Calculated properties

crystal; symmetry; theory; estimated lowest Eu²⁺ 4f→5d absorption energy [eV]
SrMgSi2O6; #15; r2SCAN+U ΔSCF, scaled to measurement; 3.04